{"formula": "freestanding anatase (I41/amd) TiO2 (100) slab with 4 cation layers", "case": "clean surface", "xc": "r²SCAN+rVV10", "remark": "not checked against measurements", "surface stress along the cell's 3.77 Å edge (positive if tensile) [N/m]": 1.66, "surface stress perpendicular to the cell's 3.77 Å edge (positive if tensile) [N/m]": 0.15, "magnitude of the shear surface stress along the cell's 3.77 Å edge [N/m]": 0.00}